We ran DFT-r2SCAN on MgPt2Ni in Cmmm (remark: without LO-TO splitting) and found that its top optical phonon is 328 cm-1.

When AlIn3O6 in R3 is calculated with DFT-r2SCAN (remark: doubtful), the hole mass (harmonic mean over directions) is 2.755 m_e.

We ran PBE0-1/3 on indium gallium aluminum oxide (In2GaAlO6) in P-6m2, no. 187 and found that its calculated smallest direct gap is 5.362 eV.

When HgMn2SeTe2 in Cm, no. 8 is calculated with HSE12s (remark: not the ground state), the net moment is 1.67 μB/atom.

When molybdenum tungsten hydride (Mo5WH6) in P-62m, no. 189 is calculated with r²SCAN-L, the density of states within about 0.4 eV of the Fermi level is 0.475 states/eV per atom and the energy of mixing from WH and MoH in the P63/mmc structure is -1.006 meV/atom.

We ran PBEsol+D3(BJ) on Al2NP in R3m, no. 160 (at 5 GPa) and found that its calculated band gap is 0.00 eV.

When Zn3STe2 in P6_3mc, no. 186 is calculated with r²SCAN+SOC, the volume is 25.5 Å³/atom.

When magnesium mercury selenide (MgHg3Se4) in P-43m, no. 215 (on the lattice of MgHg3S4) is calculated with DFT (LDA) (remark: doubtful: the gap is so narrow that the bands may be crossed or inverted), the calculated band gap is 0.06 eV.

When Ga3In3Sb2P4 in Cm, no. 8 (+1.6% biaxial strain in the (001) plane, other dimensions held) is calculated with DFT-HSE06, the calculated band gap is 0.62 eV.

When lutetium oxide (LuO2) in P-1, no. 2 (on the lattice of YO2) is calculated with MS-B86bl, the calculated band gap is 0.00 eV.

When WMoS3Te in P3m1 is calculated with r²SCAN+D3(BJ), the density is 7.135 g/cm³, the mean distance to the nearest neighbour is 2.463 Å, the lattice constant a is 3.255 Å, the lattice constant c is 12.77 Å and the mean distance from the Mo site to its 6 nearest neighbours is 2.422 Å.

We ran DFT-r2SCAN on Ag2SiSe3 in C2/c, no. 15 and found that its energy of formation is -0.21 eV/atom.

When Ag4I3Br in I-42m, no. 121 is calculated with DFT-HSE06, the calculated smallest direct gap is 2.460 eV.

We ran DFT-HSE06 on K2InScS4 in P-3m1 and found that its calculated smallest direct gap is 3.263 eV, its shear modulus (Hill average) is 29.13 GPa, its Young's modulus (Hill average) is 73.31 GPa, its elastic constant C11 is 96.44 GPa, its elastic constant C12 is 35.95 GPa and its elastic constant C13 is 25.05 GPa.

We ran r²SCAN+D3(BJ) on niobium vanadium sulfide (Nb3VS10) in Pm, no. 6 and found that its mean distance from V to its nearest neighbour is 2.045 Å and its mean distance from Nb to its nearest neighbour is 2.157 Å.

We ran v2-sregTM on Cd3Au2Zn intermetallic in P4/mmm, no. 123 and found that its density of states within about 0.2 eV of the Fermi level is 0.287 states/eV per atom.